DFT results

InCuGa2O4 in C2/m, neutral In vacancy, 32-atom cell, from the pure elements / TM (remark: doubtful: it includes the strain energy of another functional's geometry) / defect formation enthalpy ΔH_f: 0.57 eV
β-SeO2, H dopant on an O site (site 3 of 3), 1 in 16 / HSE06+D3(BJ) (remark: doubtful) / calculated largest eigenvalue gap in the neighborhood of the Fermi level: 1.597 eV
MgCd2Zn3Te6 in Pmm2 / r2SCAN / calculated largest eigenvalue gap in the neighborhood of the Fermi level: 1.605 eV / calculated electronic gap between occupied and empty levels: 1.605 eV
SrPdNiZn in R3m, (11-20) slab, 6.4 Å film / PBEsol / electronic DOS in a window of about ±0.2 eV centered on the Fermi energy: 0.663 states/eV per atom